DFT results

With DFT-HSE06, we obtain for RuMgLaBaO6 (I-4, No. 82) a calculated bandgap of 2.48 eV.

Calculations on HgPbS (Cmme, No. 67) with r2SCAN+rVV10 yield a principal plasma energy ratio ħω_p,mid/ħω_p,max of 0.84, a solar absorptance of a flat surface of 58 %, a visible light transmittance of a film 10 nm thick of 32 %, a plasmonic quality factor −ε1/ε2 at 633 nm of 0.00, a reflectance R at λ = 633 nm of 42 % and a reflectance difference between polarizations at 633 nm of 18 points.

With Boltzmann equation in r2SCAN+rVV10, with Mg's mass set to 112.4, we obtain for InMg2LiTe4 (I-42m, No. 121) (temperature: 300, mass of: Mg, mass: 112.4) a share of κ_lat due to interband phonon tunnelling at 300 K (r2SCAN, Boltzmann equation, mass substitution on one element) of 1.29 %, a four-phonon scattering fraction for heat-carrying modes at 300 K from the Boltzmann transport equation with r2SCAN and an altered atomic mass for one element of 20.6 %, a Λ50 at 300 K (phonon BTE, r2SCAN, mass of one element changed) of 152.8 nm, a lattice thermal conductivity along the a axis at 300 K from the Boltzmann transport equation in r2SCAN with the atomic mass of one element changed of 4.48 W/(m K), a b-direction κph at 300 K from the Peierls–Boltzmann equation at the r²SCAN level, with one element assigned a different atomic mass of 4.48 W/(m K) and a r²SCAN Boltzmann transport lattice thermal conductivity κ_lat along c at 300 K with an artificial mass for one element of 5.10 W/(m K).

Calculations on Pb(HCO2)2 (P212121, No. 19) with r2SCAN+rVV10 yield a net magnetic moment μ of 0.00 μB per atom.

Calculations on rocksalt CaPo with perturbation theory (r2SCAN) yield an ε∞ used in AMSET of 6.8.

With DFT-HSE06, we obtain for MoTeSe (P-3m1, No. 164) a calculated bandgap of 0.94 eV.

Calculations on the (081) surface of LaTaO4 (Cmc21) with DFT-r2SCAN (remark: perhaps lowered by a distortion) yield a specific surface energy of 1.04 J/m².

With r2SCAN+rVV10, we obtain for the (010) surface of YMoB4 (Pbam) a specific surface energy of 3.04 J/m².